{"formula": "Mo2N", "sg": "I41/amd", "case": "random substitution of nitrogen by chlorine, 3.1 per 100 lattice sites, or 9% of the N sites", "xc": "PBEsol", "remark": "the perfect host distorts too; even the perfect host changes shape in PBEsol, so it may not keep this structure; not fully relaxed", "shortest Cl–Cl distance [Å]": 2.67, "closest Cl···N contact [Å]": 2.55, "closest Cl···Mo contact [Å]": 2.22, "shortest N–N distance [Å]": 2.68, "closest N···Mo contact [Å]": 1.99, "shortest Mo–Mo distance [Å]": 2.56}
{"formula": "gas-phase reaction MoH2Cp2 → MoCp2 + H2", "xc": "r²SCAN+rVV10//ωB97M-V", "remark": "the same calculation in ωB97M-V missed its lab check on main-group barriers; a bond opens before this saddle, over an unknown barrier; the products need a change of spin", "enthalpy of activation at 298 K for a single step [kJ/mol]": 155.6}
{"formula": "a-GaZnO (Ga:Zn = 2:1)", "case": "O atom (neighbours Ga at 1.82 Å (which has 3 O), Zn at 1.96 Å (4 O), Zn at 2.15 Å (4 O), Zn at 2.26 Å (4 O); 2.37 Å from the defect) at an O vacancy (charge +1; the missing O was bonded to 2 Ga and 1 Zn; nearest metals Ga at 1.7 Å, Ga at 1.8 Å, Zn at 2.2 Å, Zn at 3.0 Å and Ga at 3.0 Å)", "xc": "r²SCAN", "remark": "not checked against measurements; a learned potential made the glass; this form is never the stable one in HSE06", "isotropic ¹⁷O hyperfine constant a_iso [MHz]": -38.2, "¹⁷O hyperfine principal value (smallest in magnitude) [MHz]": -27.4, "intermediate-magnitude principal component of the oxygen-17 hyperfine interaction [MHz]": -27.7, "¹⁷O hyperfine principal value (largest in magnitude) [MHz]": -59.5}
{"formula": "clean NiSi(010) slab (Miller indices referred to the Pnma cell with b shortest)", "case": "C atom (bonded to H and 2 C, and to Si of the surface) of intact adsorbed pyridine, coverage 0.89 per nm²", "xc": "r²SCAN+rVV10", "remark": "the thin slab distorts; the surface is metastable, as it has a lower form", "C–H bond length [Å]": 1.09, "smallest bonded C–C distance [Å]": 1.40, "C-C bond length (max) [Å]": 1.48, "adsorbate–substrate bond distance d(C–Si) [Å]": 2.15, "perpendicular height above the outermost heavy atom of the adsorbate-free substrate [Å]": 2.1}
{"formula": "monoclinic ZrO2", "sg": "P21/c", "case": "hydrogen-oxygen pair (H_i–O_i), charge +1, on the O site with 3 Zr at 2.05 to 2.16 Å, atom: O with 1 H at 0.98 Å, 3 Zr at 2.20 to 2.31 Å and 2 O at 2.54 to 2.57 Å, 1.0 Å from the defect", "xc": "r²SCAN", "ground-state Bader charge of O [e]": -1.35, "Bader charge difference Δq of O (defective minus pristine crystal) [e]": -0.05}
{"formula": "gas-phase reaction GeH2F2 → GeHF2 + H", "xc": "a collision-limit estimate on CCSD(T)//PBE0-D3(BJ)", "remark": "not checked against measurements", "upper-bound log10 k(p→∞) at 200 °C, with k in s⁻¹": -22.5, "upper-bound log10 k(p→∞) at 300 °C, with k in s⁻¹": -15.5, "upper-bound log10 k(p→∞) at 400 °C, with k in s⁻¹": -10.7}
{"formula": "step in which adsorbed CH3C(C)CH and adsorbed O react to give adsorbed CH2C(C)CH and adsorbed OH on Ru(10-15)", "xc": "optB88-vdW//rev-vdW-DF2", "remark": "the same calculation in rev-vdW-DF2 missed its lab check", "Ea relative to separately adsorbed reactants [eV]": 1.49}
{"formula": "zinc-blende GaSb", "sg": "F-43m", "case": "boron replacing antimony (B_Sb), charge -2, no free-carrier scattering, 1e20 defects/cm³", "xc": "PBEsol (partly with r²SCAN force constants) + T-matrix and Boltzmann transport", "remark": "the same calculation in r2SCAN missed its lab check on dopants that give free carriers; the host's gap nearly or wholly closes in this functional", "phonon thermal conductivity at 300 K with the defect's mass mismatch but unchanged force constants [W m-1 K-1]": 22.3}
{"formula": "the gas-phase reaction Si(CH3)3(OCH3) + HOSiH2OSiH2OH → Si(CH3)3(OSiH2OSiH2OH) + CH3OH", "case": "path: proton relay through the neighboring OH; second reactant: a molecular model of a pair of neighbouring silanols; surface modeled: silica", "xc": "ωB97X-D3(BJ)", "Δ‡S at 298 K and 1 bar (singlet PES, referenced to separated reactants) [J/(mol K)]": -234.9, "ZPE correction to the singlet barrier height measured from the isolated reactants [kJ/mol]": 7.9}
{"formula": "amorphous In-Ga oxide (In:Ga = 3:1)", "case": "O atom (bonded to 1 In and 2 Ga; 3.44 Å from the defect) at an O vacancy holding one H (charge +1; as H on metal; the missing O was bonded to 1 In and 2 Ga; nearest metals Ga at 1.8 Å, Ga at 2.2 Å, In at 2.3 Å, In at 3.2 Å and Ga at 3.2 Å)", "xc": "LAK on r²SCAN geometries", "remark": "such values missed their lab check; a learned potential made the glass", "electric quadrupole coupling constant C_Q of the O-17 nucleus [MHz]": 5.79}
{"formula": "neutral Rb atom interacting with a neutral Sn atom in vacuum", "case": "lowest electronic state found, head-on collision, by centre-of-mass energy", "xc": "scalar-relativistic PBE0", "remark": "not checked against measurements", "internuclear separation at closest approach for E = 1 eV [Å]": 2.417, "internuclear separation at closest approach for E = 3 eV [Å]": 2.199, "internuclear separation at closest approach for E = 10 eV [Å]": 1.857, "internuclear separation at closest approach for E = 30 eV [Å]": 1.542, "internuclear separation at closest approach for E = 100 eV [Å]": 1.207, "internuclear separation at closest approach for E = 300 eV [Å]": 0.935}
{"formula": "monoclinic HfO2", "sg": "P21/c", "case": "Ir on Hf's site, net spin 1 μB at charge -2 and 0 μB at charge -3", "xc": "HISS", "remark": "one charge is never the lowest (negative U); such barriers missed their lab check, and real ones can be far lower", "classical barrier to electron trapping by the defect in charge state -2, from configuration-coordinate curves [eV]": 0.04, "Marcus electron-capture barrier, q = -2 [eV]": 0.06}
{"formula": "the gas-phase reaction Rh(allyl)(C2H4)2 + NH3 → Rh(NH2)(C2H4)2 + propene", "xc": "r²SCAN-D4//PBE0-D3(BJ)", "remark": "not checked against measurements; the saddle lies below the separated products; the barrier from the reactants' complex may be much higher", "ΔH‡ (298 K), one step, relative to separated reactants [kJ/mol]": 62.4}
{"formula": "bare copper(111)", "case": "reaction CH3S* + H2O → MeSH + OH* at a full inhibitor layer of methanethiol (bound by MeSH → CH3S* + ½ H2; 6.1 per nm²), 1.48 nm² cell, gas at 10 Pa", "xc": "transition-state theory on rev-vdW-DF2//r²SCAN+rVV10", "remark": "r2SCAN+rVV10 missed its lab check on layers' densities and losses; a higher saddle may lie on the way; a lower path may exist", "Ea(from adsorbed state, 250 °C) in the Arrhenius rate law [eV]": 0.80, "log10 of the rate constant from the adsorbed state in s⁻¹ at 250 °C": 2.2, "log10(k_−1/s⁻¹) for the reverse step at 250 °C": 13.0, "log10 of the reactive uptake coefficient at 250 °C": -10.5}
{"formula": "bare, unpassivated (001) surface of the C54 polymorph of TiSi2", "case": "surface Ti atom (bonded to 8 Si, and to N of the adsorbate; 0.1 Å above the adsorbate-free surface's top heavy atom) beside intact adsorbed NMe3, coverage 0.64 per nm²", "xc": "RPBE ΔSCF on r²SCAN+rVV10 geometries", "remark": "its lab check passed, but had no case like this; the thin slab distorts; the surface is metastable, as it has a lower form", "titanium 2p3/2 core-electron binding energy shift (ΔCEBE) from the same level in the substrate [eV]": 0.68}
{"formula": "the gas-phase abstraction SiBr4 + H → SiBr3 + HBr", "xc": "ωB97M-V//ωB97X-D3(BJ)", "enthalpy change of the reaction at 298 K [kJ/mol]": 9.6, "reaction Gibbs energy ΔrG at 100 °C and 1 bar [kJ/mol]": -14.0, "reaction Gibbs energy ΔrG at 200 °C and 1 bar [kJ/mol]": -20.3, "reaction Gibbs energy ΔrG at 300 °C and 1 bar [kJ/mol]": -26.3, "reaction Gibbs energy ΔrG at 400 °C and 1 bar [kJ/mol]": -32.2}
{"formula": "tetragonal MoB", "xc": "rev-vdW-DF2", "remark": "not checked against measurements", "ΔfH at T = 298 K within the harmonic approximation [eV per atom]": -0.517}
{"formula": "H-covered diamond(111)", "case": "reaction H(g) + H* → H2(g) (abstraction by a radical) at a surface C atom, 0.88 nm² cell", "xc": "HSE06-D3(BJ)//r²SCAN+rVV10 with a CCSD(T) cluster correction", "remark": "r2SCAN+rVV10 missed its lab check on barriers", "activation barrier from the adsorbed state [eV]": 0.25, "transition state energy with respect to the isolated reactants [eV]": 0.31, "reverse barrier from the adsorbed products [eV]": 0.44, "overall activation energy, largest rise from any state to a later one, with desorption included [eV]": 0.31}
{"formula": "COH on the mixed nitrogen/titanium-terminated TiN (100) surface", "xc": "r²SCAN+rVV10//rev-vdW-DF2", "remark": "the same calculation in rev-vdW-DF2 missed its lab check", "formation energy relative to CH4(g), H2O(g) and H2(g) [eV]": 3.09}
{"formula": "bare Mo(110)", "case": "reaction [C2H5O]* + Mo(CO)6 → [C2H5O]Mo(CO)5* + CO at a full inhibitor layer of ethanol (bound by EtOH → C2H5O* + ½ H2; 5.9 per nm²), 1.54 nm² cell", "xc": "rev-vdW-DF2//r²SCAN+rVV10", "remark": "not checked against measurements; the separated products may be too high", "reaction energy including product desorption, relative to the separated reactants [eV]": -0.51}
{"formula": "the gas-phase dissociation ZnF(acac)⁻ → Zn(acac)⁻ + F", "case": "acac: acetylacetonato", "xc": "ωB97M-V//ωB97X-D3(BJ)", "remark": "not checked against measurements", "reaction energy for dissociation at 0 K [eV]": 4.45}
{"formula": "amorphous SiO2 with 4.1 OH/nm²", "case": "Mo(CO)6 adsorbed on a full inhibitor layer of 1,2,4-triazole (bound by triazole + OH* → C2H2N3* + H2O; 3.4 per nm²), 1.45 nm² cell", "xc": "r²SCAN+rVV10", "remark": "one patch of a glass that a learned potential made; the slab has a lower form", "d_min(O_molecule–H_inhibitor) [Å]": 2.62, "z(Mo, precursor) − z(top heavy atom, undisturbed layer) [Å]": 1.3, "adsorbate net charge from Bader analysis [e]": -0.02}
{"formula": "adlayer of tmeda on Co/Si-terminated CoSi(100)", "case": "1.56 nm² cell, tmeda: tetramethylethylenediamine", "xc": "rev-vdW-DF2", "remark": "not checked against measurements", "E_ads per adsorbate at 0.6 nm⁻² (average, negative = bound) [eV]": -2.04, "E_ads per adsorbate at 1.3 nm⁻² (average, negative = bound) [eV]": -1.67, "E_ads per adsorbate at 2.6 nm⁻² (average, negative = bound) [eV]": -1.45}
{"formula": "step in which adsorbed Ir(CH2CHCHCH2) and adsorbed O react to give adsorbed Ir(CH2CHCCH2) and adsorbed OH on Ir(111)", "xc": "harmonic transition-state theory on r²SCAN+rVV10//rev-vdW-DF2", "remark": "the same calculation in rev-vdW-DF2 missed its lab check on barriers", "log10 of the forward rate constant in site⁻¹ s⁻¹ at 200 °C and unit coverages": -4.6, "log10 of the forward rate constant in site⁻¹ s⁻¹ at 300 °C and unit coverages": -1.6, "log10 of the forward rate constant in site⁻¹ s⁻¹ at 400 °C and unit coverages": 0.5, "300 °C reverse rate constant per site at unit coverages, log10(k/s⁻¹)": 2.0}